Simulation summary

We ran WC on rock salt ZrN (space group Fm-3m, no. 225) and found that its average DOS within approximately ±0.2 eV of the Fermi level is 0.327 states/eV per atom and its ⟨v_F⟩ is 10.30 10⁵ m/s. We ran DFT-PBEsol on MoP (space group P-6m2) (-1.5% biaxial strain in the (0001) plane, other dimensions held) and found that its average DOS within approximately ±0.2 eV of the Fermi level is 0.355 states/eV per atom, its ⟨v_F⟩ is 6.721 10⁵ m/s, its total energy per atom referenced to zero strain is 10.65 meV/atom and its avg. in-plane stress (+ = tension) is -8.069 GPa. We ran DFT (LDA) on a two-dimensional (2D) nanosheet of VWS4 (fixed WMoS4 cell) and found that its average DOS within approximately ±0.2 eV of the Fermi level is 0.499 states/eV per atom. When beta-Cr2N (space group P-31m, no. 162) is calculated with DFT-PBEsol, the average DOS within approximately ±0.2 eV of the Fermi level is 1.013 states/eV per atom. We ran DFT-PBE on SnNiRhMn (space group F-43m, no. 216) (at 15 GPa) and found that its average DOS within approximately ±0.2 eV of the Fermi level is 0.700 states/eV per atom, its ⟨v_F⟩ is 4.107 10⁵ m/s, its spin polarization ratio near the Fermi energy is -31.37 % and its maximum local spin moment is 3.380 μB. When CdGa2Bi2 (space group Cmmm) is calculated with r²SCAN+D3(BJ), the average DOS within approximately ±0.2 eV of the Fermi level is 0.462 states/eV per atom. When GeTa4C4Sn (space group Imm2) is calculated with DFT-PBE, the average DOS within approximately ±0.2 eV of the Fermi level is 0.609 states/eV per atom. When WC-type ZrTe ((0001) biaxial strain, ε = -0.75%) is calculated with revPBE (remark: doubtful), the average DOS within approximately ±0.2 eV of the Fermi level is 0.148 states/eV per atom. We ran DFT-PBEsol on a two-dimensional (2D) nanosheet of CoBr2 and found that its average DOS within approximately ±0.2 eV of the Fermi level is 1.690 states/eV per atom, its spin polarization ratio near the Fermi energy is -95.49 % and its maximum local spin moment is 2.429 μB. When VSiC2 (space group P3m1, no. 156) is calculated with DFT (LDA), the average DOS within approximately ±0.2 eV of the Fermi level is 0.455 states/eV per atom. When VNb4C5 (space group R-3m, no. 166) ((11-20) biaxial strain, ε = -1%) is calculated with RPBE, the average DOS within approximately ±0.2 eV of the Fermi level is 0.415 states/eV per atom. We ran DFT (r2SCAN) on CoIrRuW (space group Pmmm, no. 47) and found that its average DOS within approximately ±0.2 eV of the Fermi level is 0.482 states/eV per atom and its ⟨v_F⟩ is 4.991 10⁵ m/s. We ran DFT-PBE on ZnMnO2 (space group P3m1, no. 156) ((0001) biaxial strain, ε = -1.5%) and found that its average DOS within approximately ±0.2 eV of the Fermi level is 0.084 states/eV per atom, its spin polarization ratio near the Fermi energy is 77.16 % and its maximum local spin moment is 4.501 μB. We ran DFT-PBEsol on NiMn2Fe (space group P4/mmm, no. 123) (fixed FePt2Ni cell) and found that its average DOS within approximately ±0.2 eV of the Fermi level is 1.564 states/eV per atom, its ⟨v_F⟩ is 2.071 10⁵ m/s, its spin polarization ratio near the Fermi energy is 7.56 % and its maximum local spin moment is 3.013 μB. We ran DFT (LDA) on SbAl3N4 (space group P-43m, no. 215) and found that its average DOS within approximately ±0.2 eV of the Fermi level is 0.340 states/eV per atom. We ran DFT-PBEsol on a two-dimensional (2D) nanosheet of InAsSTe2 and found that its average DOS within approximately ±0.2 eV of the Fermi level is 0.155 states/eV per atom. We ran rev-vdW-DF2 on GeMoS2Se2 (space group Cm, no. 8) and found that its average DOS within approximately ±0.2 eV of the Fermi level is 0.381 states/eV per atom. When rutile WO2 (space group P42/mnm) (-1% biaxial strain in the (110) plane) is calculated with r²SCAN+SOC, the average DOS within approximately ±0.2 eV of the Fermi level is 0.217 states/eV per atom. When GaAuSc (space group P6_3mc, no. 186) ((0001) biaxial strain, ε = +0.8%) is calculated with AM05, the average DOS within approximately ±0.2 eV of the Fermi level is 0.693 states/eV per atom. When YAl2Si2 (space group P-3m1) is calculated with DFT (r2SCAN), the average DOS within approximately ±0.2 eV of the Fermi level is 0.307 states/eV per atom and the melting point is 1220 K. When Mn3Ir (space group P63/mmc) (+5.4% shear strain between [1-100] and [0001]) is calculated with DFT (r2SCAN), the average DOS within approximately ±0.2 eV of the Fermi level is 1.087 states/eV per atom. We ran DFT-PBEsol on MoZrS4 (space group Cmmm) and found that its average DOS within approximately ±0.2 eV of the Fermi level is 0.729 states/eV per atom. When Ge3Si2C (space group I-4m2, no. 119) is calculated with DFT (LDA) (remark: doubtful), the average DOS within approximately ±0.2 eV of the Fermi level is 0.051 states/eV per atom. When WNb (space group Pm-3m, no. 221) is calculated with DFT-PBE, the average DOS within approximately ±0.2 eV of the Fermi level is 0.628 states/eV per atom, the ⟨v_F⟩ is 7.724 10⁵ m/s, the Voigt–Reuss–Hill shear modulus is 78.41 GPa, the Young's modulus E in the Hill approximation is 211.6 GPa, the C11 is 370.9 GPa and the C12 is 166.0 GPa. We ran DFT (r2SCAN) on Ru5Nb3MoTi (space group Pm, no. 6) and found that its average DOS within approximately ±0.2 eV of the Fermi level is 0.596 states/eV per atom. When WC (space group P6_3mc, no. 186) ((0001) biaxial strain, ε = +2.4%) is calculated with DFT-PBE, the average DOS within approximately ±0.2 eV of the Fermi level is 0.477 states/eV per atom, the total energy per atom referenced to zero strain is 24.55 meV/atom and the avg. in-plane stress (+ = tension) is 12.99 GPa. When MoSiC2 (space group P-4m2, no. 115) ((001) biaxial strain, ε = +3%) is calculated with WC, the average DOS within approximately ±0.2 eV of the Fermi level is 0.652 states/eV per atom and the ⟨v_F⟩ is 3.983 10⁵ m/s. We ran WC on MnRu3 (space group P2/m) (on the lattice of MnFe3) and found that its average DOS within approximately ±0.2 eV of the Fermi level is 1.091 states/eV per atom, its ⟨v_F⟩ is 3.293 10⁵ m/s, its spin polarization ratio near the Fermi energy is 20.72 % and its maximum local spin moment is 1.823 μB. When TaSbSe5 (space group I4mm, no. 107) is calculated with PW91, the average DOS within approximately ±0.2 eV of the Fermi level is 0.440 states/eV per atom. When MgRuO3 (space group R-3) (on the lattice of MgFeO3) is calculated with LAK (remark: doubtful: the average over energy may be far from the value at the Fermi level itself, and can even change the other way), the average DOS within approximately ±0.2 eV of the Fermi level is 0.666 states/eV per atom. We ran DFT-PBEsol on ordered NaGaS1.5Se0.5 (space group Pm, no. 6) and found that its average DOS within approximately ±0.2 eV of the Fermi level is 0.122 states/eV per atom. When RhRu (space group R-3m, no. 166) is calculated with DFT (LDA), the average DOS within approximately ±0.2 eV of the Fermi level is 0.986 states/eV per atom and the ⟨v_F⟩ is 6.387 10⁵ m/s.